* TiPtCuAl3 (space group Amm2), at 6 GPa: GGA-PBE DOS near EF (about ±0.2 eV) 0.447 states/eV per atom